First-principles data

The chlorine–zirconium complex (Cl_O–Zr_Al) in sapphire (aluminum(III) oxide) (charge 0, spin 1, about C1 symmetry, nucleus: Al with 6 O at 1.85 to 2.01 Å, 3.47 Å from the atom with the most spin) was studied in r²SCAN on HSE06 geometries (remark: the ground state is unsure; the isotropic part lacks core polarization), where its isotropic ²⁷Al hyperfine coupling a equals 11.4 MHz and its axial ²⁷Al hyperfine coupling b (A∥ = a + 2b) equals 0.75 MHz.

A Ga atom (in CH3Ga; bonded to C, and to 2 N of the surface) of reacted GaMe3 (split into CH3Ga (on N) and 2 × CH3 (on Si)) on bare β-Si3N4(10-10) (coverage 0.76 per nm²) was studied in r²SCAN ΔSCF on r²SCAN+rVV10 geometries (remark: not checked against measurements; other products may be lower), where its core-level Ga 2p3/2 binding-energy shift (relative to Ga bonded to 3 C in gaseous GaMe3) equals 0.68 eV, its initial-state part of the Ga 2p3/2 shift (relative to Ga bonded to 3 C in gaseous GaMe3) equals 2.01 eV and its final-state (screening) part of the Ga 2p3/2 shift (relative to Ga bonded to 3 C in gaseous GaMe3) equals -1.33 eV.

Within ωB97M-V/SMD//B3LYP-D4, the aqueous cleavage of the Si-O bond of Si(OH)3-OB(OH)3⁻ (a cluster model of borosilicate glass) by H3PO4 with H3O⁺ (microsolvated by 3 additional H2O, c(preassociated etchant) = 1 mol/L, associative path) (remark: this method missed its lab check) is found to have an electronic energy of the reactant complex relative to the separated reactants of -120.7 kJ/mol, an electronic energy of the first transition state relative to the separated reactants (Si-O forms) of -71.9 kJ/mol, an electronic energy of the first intermediate relative to the separated reactants (adduct) of -77.0 kJ/mol, an electronic energy of the second transition state relative to the separated reactants (H transfer) of -65.3 kJ/mol, an electronic energy of the second intermediate relative to the separated reactants (adduct) of -82.3 kJ/mol and an electronic energy of the third transition state relative to the separated reactants (Si-O breaks) of -79.8 kJ/mol.

An O atom (bonded to 2 In and 2 Zn; 3.02 Å from the defect) at an O vacancy holding one H (charge +1; as H on metal; the missing O was bonded to 4 Zn; nearest metals Zn at 1.9 Å, Zn at 2.0 Å, Zn at 2.1 Å, Zn at 2.1 Å and Zn at 3.5 Å) in amorphous oxide of In and Zn in the atomic ratio 1:5 was studied in HSE06 on r²SCAN geometries (remark: such values missed their lab check; a learned potential made the glass), where its quadrupole coupling C_Q of ¹⁷O equals 2.65 MHz.